Calculated properties

Task: estimate the r2SCAN meta-GGA result for the (010) surface of LaOs2B2 in Fddd (ending in B over LaOs2).
Answer: outward shift δz of outer B atoms with respect to mid-slab -0.29 Å

Task: estimate the r2SCAN meta-GGA result for the (100) surface of Y5Ga3 in P4/ncc (ending in Y over Y and Ga).
Answer: outward shift δz of outer Y atoms with respect to mid-slab -0.33 Å

Q: What does r2SCAN meta-GGA give for the (101) surface of orthorhombic Sr2PdO3 in Immm (outermost layer Sr, subsurface O)?
A: The outward shift δz of outer Sr atoms with respect to mid-slab is -0.20 Å.

Q: What does r2SCAN meta-GGA give for the (010) surface of monoclinic FeSiB in C2/m (outermost layer FeSiB, subsurface FeSiB)?
A: The outward shift δz of outer Si atoms with respect to mid-slab is 0.00 Å, the outward shift δz of outer Fe atoms with respect to mid-slab is -0.17 Å and the outward shift δz of outer B atoms with respect to mid-slab is -0.18 Å.

Q: What does r2SCAN meta-GGA give for the (010) surface of BaRe2O8·H2O in P-1 (ending in half a plane of O2H4 over O)?
A: The outward shift δz of outer O atoms with respect to mid-slab is 0.38 Å.

Task: estimate the r2SCAN meta-GGA result for the (110) surface of cubic Y6In2C in Fm-3m (outermost layer a half-occupied layer of Y, subsurface Y2In2C).
Answer: outward shift δz of outer Y atoms with respect to mid-slab -0.04 Å

Q: What does r2SCAN meta-GGA give for the (100) surface of orthorhombic Y2Pd in Pnma (outermost layer Y, subsurface Y and Pd)?
A: The outward shift δz of outer Y atoms with respect to mid-slab is -0.28 Å.

Task: estimate the r2SCAN+U result for the (010) surface of orthorhombic Ti2VO4 in Fdd2 (outermost layer 2 O, subsurface Ti2V).
Answer: outward shift δz of outer O atoms with respect to mid-slab -0.06 Å

Task: estimate the r2SCAN meta-GGA result for the (110) surface of orthorhombic Y5Ge6 in Cmmm (outermost layer Ge, subsurface Y, Ge and Y).
Answer: outward shift δz of outer Ge atoms with respect to mid-slab 0.01 Å

Task: estimate the r2SCAN meta-GGA result for the (001) surface of tetragonal MgIr2O6 in P42/mnm (outermost layer a half-occupied layer of MgO2, subsurface IrO2).
Answer: outward shift δz of outer Mg atoms with respect to mid-slab -0.16 Å and outward shift δz of outer O atoms with respect to mid-slab -0.04 Å

Task: estimate the r2SCAN meta-GGA result for the (001) surface of YNi2P2 in I4/mmm (ending in half a plane of Y over P).
Answer: outward shift δz of outer Y atoms with respect to mid-slab -0.25 Å

Q: What does r2SCAN meta-GGA give for the (001) surface of tetragonal Sr2RhO4 in I41/acd (outermost layer O, subsurface Sr)?
A: The outward shift δz of outer O atoms with respect to mid-slab is 0.00 Å.

Task: estimate the r2SCAN meta-GGA result for the (100) surface of cubic Fe5Al8 in I-43m (outermost layer 4 Al, subsurface 2 Fe).
Answer: outward shift δz of outer Al atoms with respect to mid-slab -0.09 Å

Q: What does r2SCAN meta-GGA give for the (201) surface of tetragonal Sr2CaAg2 in P4/mbm (outermost layer Ag, subsurface Sr)?
A: The outward shift δz of outer Ag atoms with respect to mid-slab is -0.28 Å.

Q: What does r2SCAN meta-GGA give for the (310) surface of cubic MgGa5O8 in F-43m (outermost layer a half-occupied layer of Ga2O4, subsurface 2 O)?
A: The outward shift δz of outer Ga atoms with respect to mid-slab is -0.35 Å.

Q: What does r2SCAN meta-GGA give for the (010) surface of TiCoB3 in Cmcm (ending in Co over B)?
A: The outward shift δz of outer Co atoms with respect to mid-slab is -0.09 Å.

Q: What does r2SCAN meta-GGA give for the (131) surface of MgPd5 in Cmmm (ending in MgPd5 over MgPd5)?
A: The outward shift δz of outer Pd atoms with respect to mid-slab is -0.03 Å and the outward shift δz of outer Mg atoms with respect to mid-slab is 0.01 Å.

Q: What does r2SCAN meta-GGA give for the (001) surface of Pt3Ge in I4/mcm (ending in half a plane of Pt over PtGe)?
A: The outward shift δz of outer Pt atoms with respect to mid-slab is -0.43 Å.

Task: estimate the r2SCAN meta-GGA result for the (112) surface of tetragonal Sr2PdZn3Ga4 in P-4m2 (outermost layer ZnGa, subsurface Sr2PdZnGa2).
Answer: outward shift δz of outer Zn atoms with respect to mid-slab -0.29 Å and outward shift δz of outer Ga atoms with respect to mid-slab -0.15 Å

Q: What does r2SCAN meta-GGA give for the (10-11) surface of Ca2RhAl3 in P63/mmc (ending in half a plane of Rh over 2 Al)?
A: The outward shift δz of outer Rh atoms with respect to mid-slab is -0.32 Å.

Q: What does r2SCAN meta-GGA give for the (011) surface of triclinic NaLuP2S6 in P-1 (outermost layer S, subsurface Na)?
A: The outward shift δz of outer S atoms with respect to mid-slab is -0.11 Å.

Task: estimate the r2SCAN+rVV10 result for the (112) surface of tetragonal TeSe in I4/mmm (outermost layer TeSe, subsurface TeSe).
Answer: outward shift δz of outer Se atoms with respect to mid-slab 0.02 Å and outward shift δz of outer Te atoms with respect to mid-slab -0.24 Å

Task: estimate the r2SCAN meta-GGA result for the (100) surface of tetragonal Nb2GeSiSb2 in P-4m2 (outermost layer a half-occupied layer of NbGeSb, subsurface NbSiSb).
Answer: outward shift δz of outer Nb atoms with respect to mid-slab -0.24 Å, outward shift δz of outer Ge atoms with respect to mid-slab -0.09 Å and outward shift δz of outer Sb atoms with respect to mid-slab 0.04 Å

Q: What does r2SCAN meta-GGA give for the (10-1) surface of monoclinic SrSnSiS4 in P21/m (outermost layer Sr, subsurface S)?
A: The outward shift δz of outer Sr atoms with respect to mid-slab is -0.30 Å.